DFT results

r2SCAN run on cubic AlNb₃ in Pm-3n, cubic, Al vacancy defect (remark: the lattice has imaginary phonons in one or more functionals; may depend on the cell's size) finished: Ω_rel (supercell size: 216 sites) = -4.0 Å3, shortest vacancy–Nb distance = 2.77 angstrom
HSE06-D3(BJ)//r²SCAN+rVV10 run on otherwise H-covered Si(001)-2×1, reaction Ge2H6(g) → GeH3* + GeH3* (dissociative adsorption; GeH3 goes to the Si atom and GeH3 to the Ge atom) at the two atoms of one dimer (bare Si and bare Ge), 2.36 nm² cell (remark: r2SCAN+rVV10 missed its lab check on barriers; a lower path may exist) finished: ΔE‡ (from the adsorbed state) = 0.76 eV, TS energy vs. separated reactants = 0.05 eV, energetic span δE, max(E_j − E_i) with state j after state i = 0.76 eV
harmonic transition-state theory on r²SCAN+rVV10//rev-vdW-DF2 run on the reaction cyclo[C(O)CH2CH2CHCHCH2CH2CH]* → cyclo[C(O)CH2CHCHCHCH2CH2CH]* + H* on Cu(111) (remark: the same calculation in rev-vdW-DF2 missed its lab check on barriers) finished: log10 of the forward rate constant in s⁻¹ at 200 °C = 5.5, log10 of the forward rate constant in s⁻¹ at 300 °C = 6.7, log10 of the forward rate constant in s⁻¹ at 400 °C = 7.6, log10 of the backward rate constant in site⁻¹ s⁻¹ at 300 °C and unit coverages = 6.7
r²SCAN+rVV10 run on wurtzite ZnO with Cd on 41.7% of the cation sites, stress-free, one quasi-random Zn28Cd20O48 cell, uniform polarization reversal through the layered hexagonal structure finished: average anion displacement during polarization switching, measured against the cations = 1.261 angstrom, effective charge of an anion over its travel = -2.00 e
B2GP-PLYP-D3(BJ)//ωB97X-D3(BJ) run on F atom elimination upon electron attachment to isolated BF(OH₂) yielding B(OH₂)⁻ as fragments held weakly together (remark: not checked against measurements; the neutral has a lower form) finished: thermochemical reaction threshold ΔE(0 K) = 1.82 eV
r²SCAN ΔSCF on r²SCAN+rVV10 geometries run on bare Rh(111), C atom (in C10H10Co2O4; bonded to O and Co, and to 3 Rh of the surface) of reacted dicobalt hexacarbonyl tert-butylacetylene (split into C10H10Co2O4 (on Rh) and 2 × CO (on Rh)), coverage 1.01 per nm² (remark: not checked against measurements; other products may be lower) finished: core-level C 1s binding-energy shift (relative to C bonded to O and Co in gaseous CCTBA, after adding the adsorbate-free surface's work function) = -2.78 eV, initial-state part of the C 1s shift (relative to C bonded to O and Co in gaseous CCTBA, after adding the adsorbate-free surface's work function) = 0.19 eV, final-state (screening) part of the C 1s shift (relative to C bonded to O and Co in gaseous CCTBA, after adding the adsorbate-free surface's work function) = -2.97 eV
optB88-vdW//rev-vdW-DF2 run on elementary step AlBrCl* + * → AlCl* + Br* on Al₃Ti(110) with Al termination (remark: this method puts whole depositions too far uphill) finished: reaction energy relative to isolated adsorbed species, without coadsorbate interactions = 0.30 eV
LAK on r²SCAN geometries run on amorphous 10:1:1 indium-gallium-zinc oxide, In atom (with a share of the trapped electrons; neighbours O at 2.07, 2.08 and 2.20 Å; nearest metal Zn at 3.06 Å; 2.7 Å from the defect) at interstitial H (charge -1; as a hydroxyl; nearest metals In at 2.6 Å, In at 2.6 Å, In at 2.6 Å, In at 2.7 Å and In at 3.4 Å) (remark: such values missed their lab check, which had only other elements; a learned potential made the glass; it may ionize in a larger cell; metals trap two of the electrons, and in HSE06 such forms are almost never as stable as charge +1) finished: ¹¹⁵In NQCC (C_Q) = 234 MHz, quadrupole asymmetry parameter η = 0.44